Calculated properties

PET-OMat-S (machine-learned potential) predicts that FeRuTi2O6 (R3, rhombohedral) has a lowest optical phonon at the zone centre (negative if imaginary) of 86.88 cm⁻¹. PET-OMAD-S (machine-learned potential) predicts that CrB-type AlHf has a lowest optical phonon at the zone centre (negative if imaginary) of 103.8 cm⁻¹. PBEsol predicts that normal spinel SnMg2O4 (Fd-3m, cubic) (pressurized to 10 GPa) has a lowest optical phonon at the zone centre (negative if imaginary) of 154.5 cm⁻¹, a mean electronic relative permittivity of 3.760, a long-wavelength refractive index (mean over directions) of 1.939 and a birefringence (extraordinary less ordinary index) of 0.000. PET-MAD-S 1.6 (machine-learned potential) gives MoCrO6 (Cmmm, orthorhombic) a lowest optical phonon at the zone centre (negative if imaginary) of -595.7 cm⁻¹.